Computed values

Formula; Space group; Case; Method; Remark; Isotropic ⁶⁹Ga hyperfine coupling a [MHz]; Axial ⁶⁹Ga hyperfine coupling b (A∥ = a + 2b) [MHz]
wurtzite GaN; -; Nb_Ga defect, charge +1, spin 1/2, about C1 symmetry, nucleus: Ga with 4 N at 1.93 to 1.98 Å, 3.16 Å from the atom with the most spin; r²SCAN on HSE06 geometries; "the isotropic part lacks core polarization; in a test radical the isotropic part was over 25% off the all-electron value"; 93.4; 2.82
monoclinic Ga2O3; -; Br_O defect, charge +2, spin 1/2, on the O site with 3 Ga at a mean 1.91 Å, about C1 symmetry, nucleus: Ga with 6 O at 1.92 to 2.16 Å, 2.16 Å from the atom with the most spin; DD-PBE0 on HSE06 geometries; "this charge is never the stable one; the isotropic part lacks core polarization"; -45.6; 2.09
zinc-blende GaAs; F-43m; Ga on As's site next to Te on As's site, charge 0, spin 1/2, about Cs symmetry, nucleus: Ga with 4 As at 2.46 Å, 6.18 Å from the atom with the most spin; r²SCAN on HSE06 geometries; "the isotropic part lacks core polarization; in a test radical the isotropic part was over 25% off the all-electron value"; 42.4; 7.62
alpha-Al2O3; R-3c; C on Al's site next to Ga on Al's site, charge +3, spin 1, about C1 symmetry, nucleus: Ga with 5 O at 1.84 to 2.11 Å, part of the defect, 3.36 Å from the atom with the most spin; PBEsol on HSE06 geometries; the isotropic part lacks core polarization; -7.76; 0.55